We ran r2SCAN meta-GGA on KBaNbO4 in #36 and found that its density ρ is 5.01 g/cm³, its energy relative to the most stable decomposition products is 15 meV/atom and its atomisation energy per atom is 5.82 eV/atom.
When ZnNiO2 in Fd-3m is calculated with r2SCAN+U, the density ρ is 6.86 g/cm³.
We ran r2SCAN meta-GGA on Pt3Cd in #221 and found that its density ρ is 18.05 g/cm³, its energy relative to the most stable decomposition products is -8 meV/atom, its atomisation energy per atom is 4.77 eV/atom and its electronic DOS g(EF) is 0.99 per eV per atom.
When cubic perovskite potassium magnesium chloride is calculated with r2SCAN+rVV10, the density ρ is 2.34 g/cm³, the energy relative to the most stable decomposition products is 24 meV/atom and the atomisation energy per atom is 3.60 eV/atom. Experimentally, KMgCl3 (phase not stated) has a density of 2.2 g/cm³.